According to DFT-PBEsol, Cd2MgO6W [R3] has a lowest ω_opt(Γ) (< 0 if imaginary) of 39.38 cm-1, a mean electronic dielectric constant ε_∞ of 5.525, a polarization-averaged long-wavelength refractive index of 2.350 and a birefringence (n_e − n_o) of -0.040.
According to DFT-PBEsol, AgRbS [P-6m2] has a lowest ω_opt(Γ) (< 0 if imaginary) of 76.76 cm-1.
At the SOGGA level, In2Si2O7 (indium disilicate) [C2/m] (-1% uniaxial strain parallel to [001]) shows a lowest ω_opt(Γ) (< 0 if imaginary) of 106.6 cm-1.
At the DFT-PBEsol level, In3Ni2 [P-3m1] (+1.6% uniaxial strain parallel to [11-20]) shows a lowest ω_opt(Γ) (< 0 if imaginary) of 107.9 cm-1.
At the DFT-HSE06 level, NiRh5 [P4/mmm] (+2% strain along [001], no Poisson relaxation) shows a lowest ω_opt(Γ) (< 0 if imaginary) of 91.10 cm-1.
At the MACE-MPA-0 (machine-learned potential) level, O4ScW [Cmmm] (remark: doubtful: it relaxed to a cell whose proportions differ from the given one's by over 8%) shows a lowest ω_opt(Γ) (< 0 if imaginary) of 126.9 cm-1.
According to CAM-B3LYP, La2ScInO6 [R-3] has a lowest ω_opt(Γ) (< 0 if imaginary) of -73.79 cm-1.
According to DFT-r2SCAN, Ba2HgP2 [I4/mmm] has a lowest ω_opt(Γ) (< 0 if imaginary) of 40.27 cm-1.
At the DFT-r2SCAN level, Na4AuIBrCl [P2/m] (-0.8% uniaxial strain along [001]) shows a lowest ω_opt(Γ) (< 0 if imaginary) of 37.25 cm-1, a mean electronic dielectric constant ε_∞ of 3.459 and a polarization-averaged long-wavelength refractive index of 1.860.
According to DFT-PBEsol, Cu2GeS3 (copper germanium sulfide) [Imm2] (-1.5% uniaxial strain parallel to [010]) has a lowest ω_opt(Γ) (< 0 if imaginary) of 67.90 cm-1.
According to DFT-r2SCAN, AlBaCuSi2 [I-4m2] (+1.6% strain along [001], no Poisson relaxation) has a lowest ω_opt(Γ) (< 0 if imaginary) of 28.45 cm-1.
According to DFT-r2SCAN, C2GaInMn6 [Fm-3m] (+2% uniaxial strain parallel to [001]) has a lowest ω_opt(Γ) (< 0 if imaginary) of 100.5 cm-1.
According to r²SCAN+rVV10, 1T-silicon ditelluride [P-3m1] has a lowest ω_opt(Γ) (< 0 if imaginary) of 82.60 cm-1.
According to DFT-PBEsol, Bi4CdGa4Te [R3m] has a lowest ω_opt(Γ) (< 0 if imaginary) of 20.95 cm-1.
According to MACE-MPA-0 (machine-learned potential), P3SiZr2 [P-4m2] has a lowest ω_opt(Γ) (< 0 if imaginary) of 117.8 cm-1.
At the MACE-MPA-0 (machine-learned potential) level, Ca2N4SnZr [P2/m] (P = 6 GPa) shows a lowest ω_opt(Γ) (< 0 if imaginary) of 108.4 cm-1.